Simulation summary

P4/nmm TaMoN(001) on P42/nmc ZrO2(100), fit 2
functional: r²SCAN+rVV10
minimum atom–atom distance between film and substrate: 2.11 Å
interface dipole (ID): 0.284 eV

rhombohedral GeTe(11-20)/Cs2ZrCl6(110) interface
functional: r²SCAN+rVV10 with HSE06 band edges
valence band offset of the film with respect to the substrate: 3.63 eV
conduction band offset of the film with respect to the substrate: -0.587 eV

Al(100)/Ba5Sb4(100) interface
functional: r²SCAN+rVV10 with HSE06 band edges
remark: this method failed a lab check: a barrier's change between two metals on one substrate
n-type barrier height: 0.210 eV
p-type barrier height: 0.504 eV

AgMg(110) in contact with Ta-terminated Ta2N(0001) (ε-Fe2N type)
functional: r²SCAN+rVV10
interface separation energy: 3.07 J m-2
work of adhesion W_ad (at most 2γ_metal): 2.18 J m-2
contact angle: 0 degrees
interfacial separation: 2.43 Å

Ni3S2(01-12)/ThS2(011) interface, fit 2
functional: r²SCAN+rVV10
minimum atom–atom distance between film and substrate: 2.15 Å

hexagonal MoS2(0001)/BaHBr(001) interface
functional: r²SCAN+rVV10 with HSE06 band edges
valence band offset of the film with respect to the substrate: 0.435 eV
conduction band offset of the film with respect to the substrate: -2.20 eV

Ti3InN(100)/Cu(100) interface
functional: r²SCAN+rVV10
work of separation per unit area: 3.41 J m-2
minimum atom–atom distance between film and substrate: 2.11 Å
work function difference (film minus the substrate): -0.987 eV

AlInP2(001) [zincblende (100)]/Cu2ZnSnS4(001) interface, fit 2
functional: r²SCAN+rVV10
work of separation per unit area: 2.22 J m-2
minimum atom–atom distance between film and substrate: 2.24 Å
interface dipole (ID): -0.441 eV